{"formula": "pentacene", "sg": "P21", "xc": "r2SCAN+rVV10 shifted to the HSE06 gap", "refractive index at 589 nm in a direction 15° from the a axis": 1.74, "refractive index along the b axis at 589 nm": 2.08, "589 nm refractive index for polarization 15° off the c-axis": 2.70}
{"formula": "Ca2PtGa3", "sg": "Cm", "xc": "DFT-r2SCAN", "ρ × λ (worst axis) [×10⁻¹⁶ Ω m²]": 35.3}
{"formula": "NaTlNiF6", "sg": "P-31c", "xc": "r2SCAN+U", "theoretical E_gap [eV]": 2.85}
{"formula": "RbLiSO4", "sg": "P21/c", "xc": "r2SCAN shifted to the HSE06 gap", "refractive index in the long-wavelength limit": 1.52, "ε_inf": 2.31, "real part of the complex refractive index at 589 nm": 1.53, "double refraction at long wavelengths": 0.006, "birefringence Δn at 589 nm": 0.007, "ν_d": 86}
{"formula": "LiSr2ScB4O10", "sg": "P21/c", "xc": "DFT-r2SCAN", "magnitude of C_Q(Sc) [MHz]": 11.7, "highest pure quadrupole resonance frequency of scandium [MHz]": 2.44}
{"formula": "Fe4Pd5Ag", "sg": "P4/mmm", "xc": "DFT-r2SCAN", "average partial charge on iron by Bader partitioning [e]": 0.61, "average partial charge on palladium by Bader partitioning [e]": -0.50, "average partial charge on silver by Bader partitioning [e]": 0.08}
{"formula": "Bi3SnS6", "sg": "P21/m", "xc": "r2SCAN+rVV10", "main component V_zz of the EFG tensor at Sn [×10²¹ V/m²]": 3.63, "Sn quadrupolar asymmetry parameter η_Q": 0.32}
{"formula": "Pd3AuSn6", "sg": "R-3m", "xc": "DFT-r2SCAN", "single-crystal elastic constant C11 [GPa]": 124, "single-crystal elastic constant C12 [GPa]": 80.0, "single-crystal elastic constant C13 [GPa]": 67.5, "single-crystal elastic constant C33 [GPa]": 152, "single-crystal elastic constant C44 [GPa]": 26.2, "single-crystal elastic constant C14 [GPa]": 1.5}
{"formula": "BaLaAu4", "sg": "I-4m2", "xc": "DFT-r2SCAN", "plasma frequency [eV]": 3.41, "root mean square (RMS) electron velocity on the Fermi surface [×10⁵ m/s]": 4.60, "λ × ρ_0 [×10⁻¹⁶ Ω m²]": 21.3, "lowest plasma frequency ω_p [eV]": 3.21, "ω_p,max [eV]": 3.78, "figure of merit ρλ along the optimal transport axis [×10⁻¹⁶ Ω m²]": 18.1}
{"formula": "Sc4AsTe2Se", "sg": "P2/m", "xc": "DFT-r2SCAN", "mean Bader atomic volume of scandium [Å3]": 11.9, "mean Bader atomic volume of arsenic [Å3]": 31.1, "mean Bader atomic volume of tellurium [Å3]": 37.2, "mean Bader atomic volume of selenium [Å3]": 30.1}
{"formula": "Ca2PtAu3Sn4", "sg": "P-4m2", "xc": "DFT-r2SCAN", "formation energy from the elements [eV/atom]": -0.55}
{"formula": "NiPd12Cu6", "sg": "R-3", "xc": "DFT-r2SCAN", "formation energy from the elements [eV/atom]": -0.06}